formula  space group  system  method  remark  result  observed
ordered MgSe0.25Te0.75  No. 156  -  DFT (PBE)  -  theoretical minimum vertical band gap 1.948 eV  -
AuZn  No. 166  -  AM05  -  formation enthalpy -0.1 eV per atom  AuZn (Pm-3m): formation enthalpy = -46.1 kJ/mol, or -0.239 eV/atom (298 K)
IrRhCo2  Cm  -  PET-OMat-S (machine-learned potential)  -  formation enthalpy 0.0 eV per atom  -
ordered BaZr0.5Ti0.5O3  No. 38  -1% (100) biaxial strain  PET-MAD-S 1.6+D3(BJ) (machine-learned potential)  without LO-TO splitting  highest Γ-point phonon frequency 690 cm-1  -
beta-Si3N4  -  under 15 GPa pressure  DFT (PBEsol)  -  effective mass of electrons 0.49 mₑ  Si3N4 (amorphous): electron mass = 0.5 m_e (film, approximate value)
InGa2P3  No. 8  +2.25% axial strain in the [100] direction  DFT (r2SCAN)  -  directional harmonic mean hole mass ⟨1/mh*⟩⁻¹ 0.278 mₑ  -
Zr2V3N5  R-3m  -  MACE-MPA-0 (machine-learned potential)  without LO-TO splitting  highest Γ-point phonon frequency 491 cm-1  -
SnSi3CGe3  Amm2  +2% uniaxial strain along [010]  DFT (PBEsol)  -  cell volume per atom 18 Å3/atom  -
Co3Fe  No. 12  -1.2% (001) biaxial strain  DFT (PBEsol)  -  net magnetic moment μ 1.8 μB/atom  -
RbMn2O3  No. 166  -  DFT (r2SCAN)  -  highest spin magnetic moment among all atomic sites 4.430 μB  -
Cd2ZnTe3  No. 8  uniaxial [001] strain of +1%, laterally clamped  BLYP+D3  -  directional harmonic mean hole mass ⟨1/mh*⟩⁻¹ 0.139 mₑ; energy relative to the unstrained structure 0.633 meV/atom; σ_uniaxial (tensile > 0) 0.583 GPa  -
berndtite (SnS2)  No. 164  +0.5% axial strain in the [1-100] direction  hybrid DFT (HSE06)  -  theoretical band gap Eg 1.9 eV  unstrained SnS2 (CdI2 type, berndtite, P-3m1): band gap = 2.2 eV
Ti2W2MoS10  -  2D form, lattice parameters set to Nb2W2MoS10 values  DFT (r2SCAN)  -  ionisation energy 6.3 eV  -
ordered In0.2Ga0.4Al0.4As  No. 8  -1% (001) biaxial strain  DFT (r2SCAN)  -  cell volume per atom 24 Å3/atom  -
TiZr2O6  No. 139  -  SCAN  -  theoretical band gap Eg 1.9 eV  -
Pd3Ni3Sn2  Pmm2  -  DFT (PBEsol)  -  formation enthalpy -0.3 eV per atom  -